DFT results

LDA predicts that a nanosheet of HfSSe (space group P3m1, no. 156) (5L) (remark: doubtful) has an electron affinity of 5.37 eV.